## 2H-WTe2 in P63/mmc, +0.8% biaxial strain in the (0001) plane
r2SCAN+rVV10 results
frequency of the lowest Γ-point optical mode (negative values denote imaginary frequencies): 21.54 cm^-1

## CeFeGe3 in I4mm, tetragonal
HSE06 hybrid DFT results
frequency of the lowest Γ-point optical mode (negative values denote imaginary frequencies): 106.5 cm^-1

## NiSb2 in Fm-3m, cubic, lattice fixed to that of PtSb2
DFT (PBEsol) results
frequency of the lowest Γ-point optical mode (negative values denote imaginary frequencies): 87.55 cm^-1

## Cd2HgSeTe2 in Cm, +2.25% shear strain between [001] and [010]
r2SCAN meta-GGA results
frequency of the lowest Γ-point optical mode (negative values denote imaginary frequencies): 25.37 cm^-1